Simulation summary

We ran HSE06 on an interstitial niobium atom in diamond cubic Si (Fd-3m) (charge +1, spin 1, about C3v symmetry, nucleus: Nb with 10 Si at 2.44 to 2.81 Å, part of the defect and with the most spin) (remark: transition-metal guests' couplings missed their lab check; sensitive to the k-mesh; much of the isotropic part may be the PAW potential's error; the PAW potential put a test molecule's isotropic part far off; the orbital term is left out, and may be large) and found that its ⁹³Nb isotropic hyperfine coupling constant is -72.1 MHz.